DFT results

MeOH adsorbed on bare CoSi2(111), ending in a Si-Co-Si trilayer, coverage 0.91 per nm², intact by r²SCAN+rVV10 -> deformation energy of the surface 0.05 eV, deformation energy of the adsorbate 0.07 eV, interaction energy of the deformed adsorbate and surface -0.91 eV, nonlocal dispersion term of the adsorption energy -0.21 eV, zero-point energy change on adsorption 0.05 eV, highest harmonic wavenumber of the adsorbate 3583 cm-1
4H-silicon carbide, substitutional Zn on the Si site (ZnSi), 4H polytype, charge -1, spin 1/2, on the hexagonal site of Si, about Cs symmetry, nucleus: C with 4 Si at 1.88 to 1.89 Å, 2.94 Å from the atom with the most spin by r²SCAN on HSE06 geometries -> net spin on the atom (in its Voronoi cell) 0.037 electrons
Sc₃RhC₄ (space group #71), r2SCAN structure, axes a < b < c by r²SCAN with spin–orbit coupling + Boltzmann transport with a constant mean free path (remark: not checked against measurements; the lattice has imaginary phonons at 295 K in one or more functionals) -> transverse orbital magnetoresistance Δρ/ρ (averaged over three axes, with field times mean free path at 100 T nm) 0.62 %, transverse orbital magnetoresistance Δρ/ρ (averaged over three axes, with field times mean free path at 1000 T nm) 27 %, longitudinal orbital magnetoresistance Δρ/ρ (averaged over three axes, with field times mean free path at 100 T nm) 0.14 %, longitudinal orbital magnetoresistance Δρ/ρ (averaged over three axes, with field times mean free path at 1000 T nm) 4.1 %
loss of neutral AsH₃ from gas-phase Ga(AsH₃)⁻ to give Ga⁻ by ωB97M-V//ωB97X-D3(BJ) (remark: not checked against measurements; an atom's spin-orbit lowering may be too small) -> dissociation energy at 0 K 0.21 eV
OSG network (SiCOH) of composition Si₂₂C₂₂O₃₃H₆₆ with as many CH3 groups as silicon atoms, one Ar atom, at one cell's bottleneck, centred 1.66 Å from the nearest atom of the undisturbed glass, closest contact Ar to H 2.53 Å by r²SCAN+rVV10 (remark: the glass is a bond-switching model; the gas only turns or shifts at the saddle; one of the path's saddles is unconfirmed, so the barrier may be too low) -> length of the hop over the barrier 0.0 Å, largest net move of an atom of the glass in the hop over the barrier 1.8 Å, barrier of that single hop from its shallower side (at coarser settings) 0.09 eV, barrier of that single hop from its deeper side (at coarser settings) 0.09 eV
reduced-density amorphous InGaZnO₄ (ρ = 5.53 g cm⁻³), Ga atom (bonded to 4 O; to 5 O without the defect; 2.43 Å from the defect) at an O vacancy (charge +2; the missing O was bonded to 2 Ga and 2 Zn; nearest metals Zn at 2.1 Å, Ga at 2.3 Å, Ga at 2.4 Å, Zn at 2.4 Å and Ga at 2.9 Å) by HSE06 on r²SCAN geometries (remark: such values missed their lab check; a learned potential made the glass) -> quadrupole coupling C_Q of ⁷¹Ga 12.0 MHz
H interstitial in amorphous In-Ga-Zn-O (In:Ga:Zn = 5:1:6), 162-atom sample no. 1, Fermi level at the conduction band minimum, against ½H2 by HISS (remark: a learned potential made the glass; not checked against measurements) -> formation energy at the most stable site (charge +1) -0.87 eV, formation energy at the most stable site (charge -1, counting only the hydride at -1) 0.70 eV
hexagonal lanthanum oxide, substitutional F on the O site (FO), charge 0, spin 1/2, on the O site with 6 La at a mean 2.73 Å, about C3v symmetry, nucleus: O with 4 La at 2.33 to 2.46 Å, 2.46 Å from the atom with the most spin, mean of 3 alike by DD-PBE0 on HSE06 geometries (remark: this charge is never the stable one; the defect's images may have set the spin's place; the sign means little, as η is near 1) -> quadrupole coupling eQVzz/h of ¹⁷O 1.05 MHz
Mo(110) (clean surface), C atom (in C8H10O2Ru; bonded to O and Ru, and to 3 Mo of the surface; one of 2 alike) of reacted tricarbonyl(2,3-dimethylbutadiene)ruthenium (split into C8H10O2Ru (on Mo) and CO (on Mo)), coverage 0.89 per nm² by r²SCAN on r²SCAN+rVV10 geometries (remark: other products may be lower) -> Bader charge of C (ground state) -0.09 e, Bader charge of C (with the core hole, counting its charge) -0.64 e, adsorbate's gain of Bader electrons with the core hole (which overstates the charge transfer) 1.05
c-boron phosphide, substitutional As on the B site (AsB), neutral, 1e20 defects/cm³ by r²SCAN + T-matrix and Boltzmann transport (remark: this method missed its lab check; rough, as its electronic state depends on the k-points) -> reduction of the lattice thermal conductivity at 300 K 72 %, added thermal resistivity at 300 K 5.3 m K/kW
Hf(OtBu)4 adsorbed on amorphous Si3N4 with 4.3 NH2 and 4.3 NH per nm², coverage 0.43 per nm², intact by r²SCAN+rVV10 (remark: one small patch, and a learned potential made the glass; the surface is metastable, as it has a lower form) -> deformation energy of the surface 0.23 eV, deformation energy of the adsorbate 0.43 eV, interaction energy of the deformed adsorbate and surface -1.83 eV, nonlocal dispersion term of the adsorption energy -0.89 eV
alpha-quartz SiO2 (space group P3221), F on O's site next to interstitial H, charge 0, C1 symmetry, local vibrational mode: the 2nd highest of 4, a bend or wag of H across its bond to Si, in a phonon gap by r2SCAN (remark: its lab check passed, but had no case like this) -> harmonic wavenumber 953 cm-1, harmonic wavenumber (³⁰Si in place of ²⁸Si at a Si 1.44 Å from the defect's H) 951 cm-1